Computed values

According to r2SCAN on r2SCAN+rVV10 geometries, a C atom (in CO; bonded to O, and to 3 Cu of the surface; one of 2 alike) of the adsorbed product of the step W(CO)5* → W(CO)4* + CO* (earlier: W(CO)6 dissociates at its bond to CO) on Cu(111) (clean surface) (at a coverage of 1.14/nm²) (remark: the product may have lower forms) has a Bader charge of C (ground state) of 0.74 e, a Bader charge of C (with the core hole, counting its charge) of 0.04 e and an adsorbate's gain of Bader electrons with the core hole (which overstates the charge transfer) of 1.16.
According to PBE0-D3(BJ)//ωB97X-D3(BJ), the protonolysis reaction Al(CH3)2Cl + HN(CH3)2 → Al(N(CH3)2)(CH3)Cl + CH4 in the gas phase has a reaction enthalpy at 298 K of -91.3 kJ/mol.
At the HSE06 level, an arsenic–zirconium defect pair (AsSi–ZrSi) in low quartz (silica) (net magnetization 1 μB (q = 0), 0 μB (q = -1)) (remark: one charge is never the lowest (negative U); such values missed their lab check) shows a relaxation energy (charge 0, from the geometry of charge -1) of 1.75 eV, a Huang Rhys factor (charge 0, from the geometry of charge -1) of 76, an effective phonon energy (charge 0, along the 0/-1 configuration coordinate) of 19 meV, a relaxation energy (charge -1, from the geometry of charge 0) of 2.10 eV, a Huang Rhys factor (charge -1, from the geometry of charge 0) of 84 and an effective phonon energy (charge -1, along the 0/-1 configuration coordinate) of 22 meV.
According to r2SCAN on HSE06 geometries, a platinum–sulfur defect pair (PtSi–SSi) in silicon (Si) (charge -1, spin 1/2, about Cs symmetry, nucleus: Si with 3 Si at 2.34 to 2.52 Å, 1 S at 2.66 Å and 1 Pt at 2.79 Å, 2.79 Å from the atom with the most spin) (remark: this charge is never the stable one) has a net spin on the atom (in its Voronoi cell) of 0.006 electrons.
At the LAK on r2SCAN geometries level, an In atom (bonded to 5 O; 3.98 Å from the defect) at an O vacancy (charge +2; the missing O was bonded to 4 In; nearest metals In at 2.2 Å, In at 2.3 Å, In at 2.4 Å, In at 2.8 Å and Zn at 3.2 Å) in amorphous indium zinc oxide with an atomic In:Zn ratio of 1:1 (remark: such values missed their lab check, which had only other elements; a learned potential made the glass) shows a quadrupole coupling C_Q of ¹¹⁵In of 221 MHz.
At the ωB97M-V//ωB97X-D3(BJ) level, the gas-phase dissociation SeH(OSiMe3)⁻ → SeH⁻ + OSiMe3 (remark: not checked against measurements) shows a dissociation energy at 0 K of 1.53 eV.
At the RPBE//rev-vdW-DF2 level, HCO on the (110) surface of molybdenum precovered with 1.7 C6H6 species per nm² (supercell area of 1.75 nm²) (remark: the same calculation in rev-vdW-DF2 missed its lab check on clean surfaces; the clean surface's cell may differ in width) shows a change in adsorption energy from the clean surface (positive if weaker) of 0.06 eV.
At the LAK on r2SCAN geometries level, an In atom (with a share of the trapped electrons; neighbours O at 2.10, 2.12, 2.15 and 2.16 Å; nearest metal In at 2.80 Å; 2.28 Å from the defect) at an O vacancy (charge 0; the missing O was bonded to 3 In; nearest metals In at 1.7 Å, In at 2.3 Å, In at 2.5 Å, In at 3.0 Å and In at 3.2 Å) in amorphous indium zinc oxide with an atomic In:Zn ratio of 2:1 (remark: such values missed their lab check, which had only other elements; a learned potential made the glass; the structure isn't a minimum in HSE06; the sign means little, as η is near 1) shows a quadrupole coupling C_Q of ¹¹⁵In of -107 MHz and a field-gradient asymmetry η of 0.88.